First-principles data

Calculations on an extra B atom in amorphous Ti35Si22N43 (in one cell, at the highest saddle of the easiest endless path, with nearby atoms N 1.44, Ti 2.14, Ti 2.23, Ti 2.30 Å away) with DFT-r2SCAN (remark: a learned potential made the glass; no mode is imaginary here, as the unstable one also moves the host) yield a vibrational frequency of B in the fixed host (lowest of three modes) of 125 cm⁻¹, a vibrational frequency of B in the fixed host (middle of three modes) of 614 cm⁻¹ and a vibrational frequency of B in the fixed host (highest of three modes) of 872 cm⁻¹.